ZrTi2V2N5 (110) (I4/mmm, #139) (6.4 Å film) was studied in DFT-r2SCAN, where its specific surface energy equals 1.11 J/m2. CsPdBr3 (010) (C2/m, #12) (5.4 Å film) was studied in DFT-HSE06, where its specific surface energy equals 0.04 J/m2. Within optB88-vdW, Nb6Mo (100) (C2/m, #12) (15.3 Å film) (remark: doubtful: it includes the strain energy of another functional's geometry) is found to have a specific surface energy of 2.45 J/m2. CrPd8 (100) (I4/mmm, #139) (16.4 Å film) was studied in DFT-HSE06 (remark: not the ground state; doubtful: it includes the strain energy of another functional's geometry), where its specific surface energy equals 1.51 J/m2.